DFT results

| compound | space group | system | method | remark | result |
|---|---|---|---|---|---|
| O₄SiZn₂-III | Pnma | shear strain of +1.5% between the [001] and [010] directions | r2SCAN | - | lowest optical phonon at the zone centre (negative if imaginary) 67.94 cm⁻¹ |
| AgAl₂RuTi₂ | P-6m2 | - | SCAN+rVV10 | - | density of states within about 0.2 eV of the Fermi level 0.565 states/eV per atom |
| ordered Cd₀.₂₅Hg₀.₂₅Zn₀.₅Se | P-42m | shear strain of +4.5% between the [110] and [001] directions | MACE-MPA-0 (machine-learned potential) | - | energy relative to the unstrained cell 4.259 meV/atom; shear stress 1.128 GPa |
| GePt₃Si₂TiZr₂ | Imm2 | - | GLLB-SC | doubtful | mean electron effective mass 1.08 m_e |